According to LDA+U, MgZn2O3 in P3m1 (remark: doubtful) has a hole mass (harmonic mean over directions) of 0.663 m_e.

At the DFT-LDA level, WVS4 in P-6m2 (under biaxial strain of +3% in the (10-10) plane) shows a magnetic moment of 0.0 μB per atom.

At the GGA-PBEsol level, Ta4GeC3 in P-43m shows a volume of 16 Å³ per atom.

According to GGA-PBEsol, FeCoCu in P3m1 (with the lattice vectors of FeCoPt) (remark: doubtful) has a magnetic moment of 1.4 μB per atom.

At the SevenNet-l3i5+D3(BJ) (machine-learned potential) level, ZrSi2O6 in C2 shows a formation energy of -2.9 eV per atom.

According to GGA-PBE, Ag4PdNiSn2 in P-4m2 (remark: doubtful) has a density of states at the Fermi level of 0.450 states/eV per atom.

According to DFT-LDA, Pd4InGa in P-6m2 has a density of states within about 0.2 eV of the Fermi level of 0.286 states/eV per atom.

Experimentally, Ta (Im-3m) has a = 3.306 Å (cubic, powder) and a density of 16.654 g/cm³ (given as specific gravity). At the GGA-PBEsol level, bcc Ta shows a lattice constant a of 3.283 Å, a density of 16.98 g/cm³, a mean distance to the nearest neighbour of 2.843 Å, a shortest distance from Ta to its first shell of neighbours of 2.843 Å and a longest distance from Ta to its first shell of neighbours of 2.843 Å.

According to GGA-PBEsol, NiCuAl2 in P4/mmm has a lowest optical phonon at the zone centre (negative if imaginary) of 151.9 cm⁻¹.

Experimentally, unstrained TiSi (Pnma) has a band gap of 0 eV (metallic, no gap). According to AM05, TiSi in Cmmm (+1.6% biaxial strain in (010), no Poisson relaxation) has a computed band gap of 0.0 eV.

At the GGA-PBEsol level, Al4P2AsSb in Cm shows a bulk modulus of 72 GPa.

According to PBE+D3(BJ), a 2D sheet of GaSe has an ionization energy of 5.8 eV.

According to PET-MAD-S 1.6 (machine-learned potential), In3Al3P2Sb4 in P3m1 has a shear modulus (Hill average) of 25.59 GPa, a Young's modulus (Hill average) of 65.98 GPa, an elastic constant C11 of 90.78 GPa, an elastic constant C12 of 34.34 GPa, an elastic constant C13 of 29.61 GPa and an elastic constant C33 of 101.5 GPa.

According to GGA-PBEsol, Ba2TiSnO6 in P4/mmm has a computed band gap of 2.4 eV.

At the rev-vdW-DF2 level, H2O in P42nm (remark: doubtful) shows a hole mass (harmonic mean over directions) of 2.351 m_e.

At the GGA-PBE level, cubic SrTiO3 in Pm-3m (+2% biaxial strain in the (111) plane, other dimensions held) shows an energy relative to the unstrained cell of 11.39 meV/atom and a mean in-plane stress, positive in tension of 7.494 GPa.